DFT results

TaS [P63/mmc] by DFT-HSE06 => V/N 15 A^3/atom
lithium gold oxide (LiAuO$_2$) [Cmcm] by DFT-PBEsol => V/N 12 A^3/atom
strontium calcium gold phosphide (SrCaAuP) [F$\bar{4}$3m] by DFT (LDA) => E$_f$ -0.9 eV per atom
Zr$_4$C$_3$O [Pm$\bar{3}$m] by MS2 => V/N 13 A^3/atom
Sn$_4$MgSe$_2$Te$_3$ [R3m] by DFT-r2SCAN => theoretical band-gap energy 0.3 eV
Hf$_2$ZrTi$_3$Nb$_3$Pd$_3$ [Cmm2] by DFT-r2SCAN => mass density 9.288 g/cc, average nearest-neighbor distance 2.806 Å, lattice parameter along the a axis 4.630 Å, b lattice parameter 13.89 Å, c-axis lattice parameter 6.616 Å, mean bond length at the Hf site for 14-fold coordination 3.057 Å
barium silver gallium germanide (BaAg$_2$GaGe) [I4mm] by DFT-r2SCAN (remark: without LO-TO splitting) => highest-frequency Γ mode without LO–TO splitting 184 cm⁻¹
IrPtAl2 [P4/mmm] by optB88-vdW => E$_f$ -0.9 eV per atom
vanadium niobium carbide (V$_2$Nb$_4$C$_3$) [P$\bar{3}$m1] by r2SCAN+SOC => V/N 13 A^3/atom
AuAg2Zn [I4/mmm] by DFT-PBEsol => elastic stiffness coefficient c$_{13}$ 114.8 GPa, elastic stiffness coefficient c$_{33}$ 157.0 GPa, elastic stiffness coefficient c$_{44}$ 40.66 GPa, directionally averaged bare plasma frequency 8.476 eV, bare in-plane plasma frequency ω$_p$,ab 8.334 eV, c-axis Drude plasma frequency 8.755 eV
Ba2PdGe [R3m] by DFT-PBEsol => E$_f$ -0.6 eV per atom
Ge$_3$C [P$\bar{4}$m2] by GFN1-xTB (tight binding) => V/N 18 A^3/atom
Sr$_2$CaMgZn$_2$N$_4$ [Amm2] by DFT-HSE06 => direction-averaged hole mass m$_h$ (harmonic mean) 0.695 m0
aluminum nickel silicide (Al$_2$NiSi) [P6$_3$/mmc] by MS-PBEl (remark: doubtful: it includes the strain energy of another functional's geometry) => E$_f$ -0.1 eV per atom
palladium tin fluoride (PdSnF$_6$) [R$\bar{3}$], -0.75% isotropic strain within the (0001) plane by PET-MAD-S 1.6 (machine-learned potential) => E(ε) − E(0) 0.115 meV/atom, average in-plane normal stress (+ tensile, − compressive) -0.188 GPa
Cu3Au-type Pt$_3$Sn by optB88-vdW => electronic density of states near the Fermi level (within about 0.2 eV) 0.309 states/eV per atom, avg. Fermi velocity v$_F$ 2.919 10⁵ m/s
cesium zinc arsenide (CsZnAs) [C2/m] by r2SCAN+D3(BJ) (remark: without LO-TO splitting) => highest-frequency Γ mode without LO–TO splitting 270 cm⁻¹
Ge2CSi5 [I-4] by DFT-HSE06 => theoretical band-gap energy 0.8 eV
cesium aluminum fluoride (CsAlF$_4$) [P4/mmm] by PET-MAD-S 1.6 (machine-learned potential) (remark: without LO-TO splitting) => highest-frequency Γ mode without LO–TO splitting 695 cm⁻¹
magnesium vanadium oxide (Mg$_3$V$_2$O$_8$) [Cmce], +3.6% uniaxial strain parallel to [001] by mBEEF => theoretical band-gap energy 3.7 eV [measured: unstrained Mg3V2O8 (Cmce): optical gap 3.85 eV (fundamental absorption boundary, optical absorption)]
K$_3$SbSe$_3$ [R3m], constrained to the K$_3$SbTe$_3$ lattice by DFT-r2SCAN => low-frequency dielectric constant 10
In$_2$SeS [R3m] by PBEsol+D3 => direction-averaged hole mass m$_h$ (harmonic mean) 0.154 m0, isotropic shear modulus μ (Hill approximation) 19.24 GPa, VRH Young's modulus 49.13 GPa, elastic stiffness coefficient c$_{11}$ 74.40 GPa, elastic stiffness coefficient c$_{12}$ 27.20 GPa
palladium tin sulfide (PdSnS$_4$) [C2/m] by r2SCAN+rVV10 => E$_f$ -0.5 eV per atom
hcp Co [P63/mmc], +2% uniaxial strain along [1-100] by EAM (force field) => E(ε) − E(0) 3.047 meV/atom, applied uniaxial stress (σ > 0 for tension) 4.324 GPa
In$_4$N$_3$P [Cm] by DFT-PBEsol => E$_f$ 0.1 eV per atom
Cs$_4$HCl$_2$Br [P2/m] by r2SCAN+D4 => V/N 42 A^3/atom
Mg2CdZn2Te5 [R3m] by PET-MAD-S 1.6 (machine-learned potential) (remark: without LO-TO splitting) => highest-frequency Γ mode without LO–TO splitting 294 cm⁻¹
Al$_3$AsSb$_2$ [I$\bar{4}$m2] by DD-RSH-CAM => theoretical E$_g$ (direct) 1.527 eV
Ta2AsP3 [P1] by DFT-r2SCAN => transverse elastic wave velocity in the polycrystal 3.629 km/s, Debye temperature (elastic) 469.1 K
Na2AlF5 [P4/mmm] by PET-MAD-S 1.6+D3(BJ) (machine-learned potential) (remark: without LO-TO splitting) => highest-frequency Γ mode without LO–TO splitting 759 cm⁻¹
Ni-Pd-Ag-In compound NiPdAgIn [Pmmm] by optB88-vdW (remark: doubtful) => avg. Fermi velocity v$_F$ 4.530 10⁵ m/s
silver uranium oxide (Ag$_3$UO$_4$) [I4/mmm] by MACE-MPA-0 (machine-learned potential) => E$_f$ -1.5 eV per atom